Simulation summary

Pd₃Se₂ (R32, #155) was studied in DFT (r2SCAN), where its shear modulus μ equals 33 GPa and its Young's modulus (Y) equals 89 GPa.
Bi₂O₂(SO₃) (Pnma, #62) was studied in r²SCAN+rVV10, where its net magnetization equals 0.00 μB per atom.
Within DFT (r2SCAN), TlScTe2 (R-3m) is found to have a formation enthalpy of -1.09 eV/atom.
Within r²SCAN+U, TiTaO₃ (C2, #5) is found to have a calculated E_gap of 0.44 eV.